Simulation summary

With PBEsol ΔSCF on HSE06 geometries, we obtain for a Si atom (bonded to 2 O at 1.64 Å, 1 N at 1.68 Å and 1 Si at 2.29 Å; bonded to the added N; 0.6 Å into the Si from the interface) at a regular Si-Si bond with added NH (charge 0; 1.2 Å into the Si from the interface) in a stack of SiO2 on Si(001) (model 3) (remark: atoms' shifts narrowly missed their lab check; one small model of the interface; the frozen core made Si's shifts 12% too large in test molecules) a change in the same atom's Si 2p binding energy on introducing the defect of 0.29 eV, an initial-state Si 2p binding energy shift relative to the same atom in the defect-free structure of -0.07 eV and a final-state component of the Si 2p CLS vs. the same atom in the defect-free cell of 0.36 eV.